Al4FeMn3 (P4/mmm) by PBEsol+SOC → net spin moment 0.76 μB/atom
Bi2CsHg4Li (P3m1) by MACE-MPA-0 (machine-learned potential) → bulk elastic modulus 11 GPa
Fe5Co3 (I4/mmm) by r²SCAN → cell volume per atom 11.4 Å^3/atom
Al2CoMnPt2Ti2 (C222), P-4m2 order by r²SCAN → net spin moment 0.24 μB/atom
Cd2Pb8SSe3Te6 (Pm) by r²SCAN (remark: doubtful: the cells may differ in a second way, such as a distortion that only some of them made, so their differences needn't come from the stated change) → cell volume per atom 34.5 Å^3/atom
CaPtGa6 (P4/mmm) by r2SCAN+rVV10 → density of states within about 0.2 eV of the Fermi energy 0.285 states/eV per atom
BeCd5O6 (P3m1) by r²SCAN → mh* (harmonic average over directions) 0.340 m₀
O2Zr (P3121) by HSE06@PBE → calculated band-gap energy 6.15 eV; vs experiment: O2Zr (phase not stated): band gap = 5.68 eV
In3N2Sc9 (P-3m1) by PET-MAD-S 1.6 (machine-learned potential) → E_form -1.01 eV atom⁻¹
AlAu5 (Pmmn) by r²SCAN → cell volume per atom 17.0 Å^3/atom
FeO3Sc (R-3c) by SOGGA → cell volume per atom 9.3 Å^3/atom
Ge4Se3Te (Pm), +0.8% uniaxial strain along [010] by optPBE-vdW → mh* (harmonic average over directions) 0.475 m₀, E_strained − E_unstrained 0.179 meV/atom, uniaxial stress (tension positive) 0.295 GPa
SeSn3Te2 (I4/mmm) by WC → E_form -0.37 eV atom⁻¹
alpha-TeO2 (P41212) by DD-r2SCANH → calculated band-gap energy 4.71 eV; vs experiment: optical gap = 3.75 eV (α)
HfMn3Ga8 (P3m1) by MACE-MPA-0 (machine-learned potential) → cell volume per atom 16.5 Å^3/atom
GaPdSn (R3m) by PET-OMat-S (machine-learned potential) → elastic modulus C11 78.18 GPa, elastic modulus C12 65.43 GPa, elastic modulus C13 49.22 GPa, elastic modulus C33 130.0 GPa, elastic modulus C44 -15.65 GPa
MgP2Sn2 (R-3m) by OFR2 → density of states within about 0.2 eV of the Fermi energy 0.260 states/eV per atom
As3B2In4N3 (P3m1) by HSE06 → density of states within about 0.4 eV of the Fermi energy 0.170 states/eV per atom
Cu3O2 (R-3m) by r²SCAN → elastic modulus C13 35.14 GPa, elastic modulus C33 75.54 GPa, elastic modulus C44 10.11 GPa, max. atomic spin moment ms 0.248 μB, Voigt-Reuss-Hill Poisson ratio ν_VRH 0.401, polycrystalline longitudinal sound velocity 3.507 km/s
AlAu2GaO4 (R-3m) by GAM → elastic modulus C13 71.88 GPa, elastic modulus C33 357.2 GPa, elastic modulus C44 32.95 GPa, Voigt-Reuss-Hill Poisson ratio ν_VRH 0.313, polycrystalline longitudinal sound velocity 4.851 km/s, polycrystalline transverse sound velocity 2.531 km/s
Ga2MgPt4Zr (Amm2) by PBEsol → cell volume per atom 16.2 Å^3/atom
Pb3CdSSe3 (Imm2), -1% uniaxial strain along [100] by r²SCAN → mh* (harmonic average over directions) 0.233 m₀
CuIn4Pd2 (C2/m), at 1 GPa by PET-MAD-S 1.6 (machine-learned potential) → cell volume per atom 19.6 Å^3/atom
CoPt2Sc3 (P4/mmm), at 8 GPa by r2SCAN-L (remark: doubtful) → max. atomic spin moment ms 1.089 μB